Computed values

wurtzite ZnO (P63mc, hexagonal), Sn dopant on a Zn site, q = +2, defect density 1×10²⁰ cm⁻³, RTA at 300 K, without phonon-carrier scattering
functional: PBEsol (partly with r2SCAN force constants) + T-matrix and Boltzmann transport
remark: the same calculation in r2SCAN missed its lab check on dopants that give free carriers; the defect's scattering is probably a little low; the change in the bonds probably reaches beyond the atoms calculated
phonon frequency (below which 50% of the heat is carried): 1.8 THz
phonon mean free path (below which 50% of the heat is carried): 110 nm

NH3 adsorbed on the clean Ir(111) surface, 0.98 intact molecules per nm²
functional: vdW-DF2
shortest bond from adsorbate N to surface Ir: 2.24 Å

InGaZnO4 (P2/m, monoclinic), O self-interstitial, Ga and Zn ordered in rows, charge +1, spin 1/2, about Cs symmetry, nucleus: O with 1 Zn at 2.00 Å and 3 In at 2.15 to 2.18 Å, 3.8 Å from the atom with the most spin, mean of 2 alike
functional: PBEsol on HSE06 geometries
remark: the state is in doubt
isotropic ¹⁷O hyperfine coupling a: -3.34 MHz
axial ¹⁷O hyperfine coupling b (A∥ = a + 2b): -7.66 MHz
quadrupole coupling eQVzz/h of ¹⁷O: 0.81 MHz
net spin on the atom (in its Voronoi cell): 0.047 electrons

clean (0001) facet of Ru, H2O adsorbed on a full inhibitor layer of hexafluoroacetylacetone (enol) (bound by Hhfac → C5HO2F6* + ½ H2; 2.5 per nm²), 1.57 nm² supercell
functional: optB88-vdW//r2SCAN+rVV10
remark: r2SCAN+rVV10 missed its lab check on layers' densities and losses; includes a rearrangement of the surface
molecular adsorption energy (negative if bound): -0.77 eV

clean (110) facet of W, reaction [C5H7O2]* + MoOF4 → F* + [C5H7O2]MoOF3* at a full inhibitor layer of acetylacetone (enol) (bound by Hacac → C5H7O2* + ½ H2; 2.7 per nm²), 1.48 nm² supercell
functional: optB88-vdW//r2SCAN+rVV10
remark: not checked against measurements; an unconfirmed saddle; the adsorbed precursor is ionized, so this holds only at about one per cell
activation barrier (from the adsorbed state): 0.99 eV

AlH(CH3)F(ads) → AlHF(ads) + CH3(ads) on γ-TiAl(110) with Al termination
functional: harmonic transition-state theory on r2SCAN+rVV10//rev-vdW-DF2
remark: the same calculation in rev-vdW-DF2 missed its lab check on barriers; the slab's lower magnetic state isn't used
log10 of the forward rate constant in s⁻¹ (200 °C): 3.8
log10 of the forward rate constant in s⁻¹ (300 °C): 5.5
log10 of the forward rate constant in s⁻¹ (400 °C): 6.6
log10 of the backward rate constant in s⁻¹ (300 °C, per site at unit coverages): 10.0
log10 of the reaction probability per collision from the gas (300 °C): 0.0

GaN with Si3N4 films on its polar faces, Si atom (bonded to 3 N at 1.65 to 1.72 Å and 1 Si at 2.26 Å; 2.1 Å from the defect's centre; 5.0 Å into the amorphous Si3N4 from the interface at the N face (000-1) of GaN) at an N vacancy (charge +1; 5.1 Å into the amorphous Si3N4 from the interface at the Ga face (0001) of GaN) in a stack
functional: r2SCAN ΔSCF on HSE06 geometries
remark: atoms' shifts narrowly missed their lab check; one small model of the interface; includes a wider rearrangement of the stack; atoms move off their sites; the frozen core made Si's shifts 12% too large in test molecules
core-level Si 2p binding-energy shift (relative to the same atom without the defect): -0.55 eV

a-In–Ga–Zn–O with cation ratio In:Ga:Zn = 1:1:2, O atom (neighbours Zn at 1.95 Å (which has 3 O), Zn at 1.98 Å (3 O), In at 2.18 Å (6 O), In at 2.23 Å (5 O); 2.84 Å from the defect) at an O vacancy (charge +1; the missing O was bonded to 1 In, 1 Ga and 2 Zn; nearest metals Zn at 1.9 Å, Zn at 1.9 Å, In at 2.2 Å, Ga at 2.9 Å and Ga at 3.6 Å)
functional: r2SCAN
remark: a learned potential made the glass; it may ionize in a larger cell; this form is never the stable one in HSE06
net s spin on the atom (in its PAW sphere): 0.007 electrons
net p spin on the atom (in its PAW sphere): 0.049 electrons

OH-terminated amorphous HfO2 (6.7 OH nm⁻²), reaction O-H* + SiMe3Cl → O-SiMe3* + HCl (SiMe3Cl = chlorotrimethylsilane), 1.19 nm² surface unit cell, gas-phase pressure of 10 Pa
functional: transition-state theory on r2SCAN+rVV10
remark: this method missed its lab check on sticking probabilities; a lower path may exist; one patch of a glass that a learned potential made
Arrhenius activation energy of the reaction from the adsorbed state (250 °C): 0.92 eV
log10 of the prefactor of the reaction from the adsorbed state in s⁻¹ (250 °C): 12.1
log10 of the rate constant of the reaction from the adsorbed state in s⁻¹ (250 °C): 3.2
log10 of the reaction probability per collision (250 °C): -5.9

amorphous Si3N4 with areal densities of 4.3 × 10¹⁴ NH2/cm² and 4.3 × 10¹⁴ NH/cm², C atom (in C6H10; bonded to 2 C, and to Si of the surface) of reacted 3-hexyne (inserted into a surface Si-N bond), adsorbed at a surface density of 0.86 × 10¹⁴ per cm²
functional: r2SCAN ΔSCF on r2SCAN+rVV10 geometries
remark: its lab check passed, but had no case like this; one small patch, and a learned potential made the glass; the surface is metastable, as it has a lower form; other products may be lower
core-level C 1s binding energy (from the vacuum level of the adsorbate-free surface, calibrated to one measured line): 286.96 eV

amorphous SiO2 with 4.1 OH per nm², tetrakis(ethylmethylamido)hafnium adsorbed, 1.45 nm² cell
functional: transition-state theory on ωB97M-V//r2SCAN+rVV10
remark: not checked against measurements; one patch of a glass that a learned potential made; the slab has a lower form
Arrhenius activation energy of molecular desorption (250 °C): 1.29 eV
log10 of the rate constant of molecular desorption in s⁻¹ (150 °C): 6.5
log10 of the rate constant of molecular desorption in s⁻¹ (250 °C): 9.5
log10 of the rate constant of molecular desorption in s⁻¹ (350 °C): 11.5
log10 of the rate constant of molecular desorption in s⁻¹ (450 °C): 12.9

amorphous SrTiO3, reaction Ti-O + H2O → Ti-OH + H-O of one molecule with one Ti-O bond, at one 1.87 Å bond picked as typical, with the attacked Ti bonded to 4 O, and the leaving O to 2 Ti and 2 Sr at angles of 89°, 91° and 136° to the bond
functional: transition-state theory on r2SCAN+rVV10
remark: not checked against measurements; a learned potential made the glass; other bonds change too; may be several orders of magnitude too high; the search is unsure in glasses with a metal; rough, as the saddle's unstable mode wasn't resolved; leaves out any barrier to the bond's final parting; a higher saddle may lie on the way; no tunnelling or back reaction
log10 of the rate per bond in s⁻¹ (in equilibrium with the gas at 1 bar, 25 °C): -2.0

aqueous cleavage of the In-O bond of In(OH)2(H2O)-OGa(OH)2(H2O) (a cluster model of an oxide of In, Ga, Zn or Sn, such as IGZO or ITO) by H2O2 (keeping its O-O bond), 3 additional explicit water molecules, 1 M etchant, pathway in which the metal first binds the incoming group
functional: LC-ωPBE-D3(BJ)/SMD//B3LYP-D4
remark: this method missed its lab check; includes the metal's uptake of water; the metal may hold too few waters; forms with a further bridge, which can be much lower, were left out
Gibbs energy of the reactant complex relative to the separated reactants (25 °C): -35.5 kJ/mol
Gibbs energy of the first transition state relative to the separated reactants (In-O forms, 25 °C): -20.4 kJ/mol
Gibbs energy of the first intermediate relative to the separated reactants (with the bond whole and a new group other than water on the metal, 25 °C): -31.9 kJ/mol
Gibbs energy of the second transition state relative to the separated reactants (2 H transfers, 25 °C): -20.3 kJ/mol
Gibbs energy of the second intermediate relative to the separated reactants (with the bond whole and a new group other than water on the metal, 25 °C): -35.8 kJ/mol
Gibbs energy of the third transition state relative to the separated reactants (In-O breaks, 25 °C): 5.6 kJ/mol

a-In–Ga–Zn–O with cation ratio In:Ga:Zn = 3:2:1, Ga atom (bonded to 4 O; 2.78 Å from the defect) at interstitial H (charge -1; as a hydroxyl; nearest metals Ga at 2.4 Å, Zn at 2.6 Å, In at 2.7 Å, Ga at 2.8 Å and In at 2.9 Å)
functional: LAK on r2SCAN geometries
remark: such values missed their lab check; a learned potential made the glass; it may ionize in a larger cell; metals trap two of the electrons, and in HSE06 such forms are almost never as stable as charge +1
quadrupole coupling C_Q of ⁷¹Ga: -17.0 MHz

Al3Hf (I4/mmm, tetragonal), aluminum atoms randomly occupying hafnium lattice sites, D0_22 phase, defects on 25% of Hf sites, or 6.2 per 100 total sites
functional: PBEsol
density of states at the Fermi level: 0.36 states/(eV atom)

gaseous S(NMe2), name: (dimethylamido)sulfur
functional: ωB97M-V//ωB97X-D3(BJ)
remark: not checked against measurements
adiabatic electron affinity: 1.16 eV

W(CO)6 on Si0.5Ge0.5(100) whose Si–Ge dimers carry OH on Si and H on Ge, alternating sides along the row, 0.82 intact molecules per nm²
functional: HSE06-D3//r2SCAN+rVV10
remark: not checked against measurements; one random arrangement of the alloy
adsorption energy (negative if bound): -0.72 eV

w-AlN, defect pair of a H interstitial and the N vacancy, ground-state structure at each charge state q
functional: DD-r2SCAN
remark: not checked against measurements
lowest principal value of the elastic dipole (positive if it expands the crystal) (charge -2, Fermi level at the valence band top): -2.1 eV
middle principal value of the elastic dipole (positive if it expands the crystal) (charge -2, Fermi level at the valence band top): 10.1 eV
highest principal value of the elastic dipole (positive if it expands the crystal) (charge -2, Fermi level at the valence band top): 12.8 eV

inward hopping of H at the Rh (111) facet, the most weakly bound atom of an adsorbed layer of 10.6 H atoms/nm² (6 per cell), with the others left on the surface, from its most stable site on the surface to that up to 2.15 Å deep, no tunneling
functional: rev-vdW-DF2 + harmonic transition-state theory
remark: not checked against measurements
log10 of the rate constant in s⁻¹ (200 °C): 3.7
log10 of the rate constant in s⁻¹ (300 °C): 5.3
log10 of the rate constant in s⁻¹ (400 °C): 6.5

gaseous SiH2, name: silylene
functional: ωB97X-D3(BJ)
Si-H distance (center to ligand): 1.520 Å
H-Si-H angle: 92 degrees

cubic ZnS, Sn dopant on a Zn site, M_tot = 0 μ_B at q = +2, M_tot = 1 μ_B at q = +1
functional: r2SCAN
remark: such barriers missed their lab check, and real ones can be far lower
Marcus capture barrier (electron capture at charge +2): 0.35 eV
classical capture barrier from the configuration-coordinate curves (hole capture at charge +1): 0.09 eV
Marcus capture barrier (hole capture at charge +1): 0.06 eV

Ce:HfO2, tetragonal P42/nmc, 6.25% cation-site substitution, dopants ordered into adjacent cation planes in turn perpendicular to the polar-phase b axis, Hf30Ce2O64 supercell, zero stress
functional: HSE06
remark: not checked against measurements
mean optical permittivity: 4.54

the gas-phase dissociative electron attachment e⁻ + InH3(NCMe) → InH3⁻ + MeCN, NCMe: acetonitrile
functional: PBE0-D3(BJ)//ωB97X-D3(BJ)
remark: not checked against measurements
thermochemical threshold energy at 0 K: -0.05 eV

a-In–Ga–Zn–O with cation ratio In:Ga:Zn = 5:1:6, O atom (bonded to 2 In and 1 Zn; to 2 In and 2 Zn without the defect; 2.21 Å from the defect) at an O vacancy holding one H (charge +1; as H on metal; the missing O was bonded to 2 In and 2 Zn; nearest metals Zn at 2.2 Å, In at 2.2 Å, Zn at 2.6 Å, Zn at 2.6 Å and In at 2.7 Å)
functional: HSE06 on r2SCAN geometries
remark: such values missed their lab check; a learned potential made the glass
quadrupole coupling C_Q of ¹⁷O: 5.05 MHz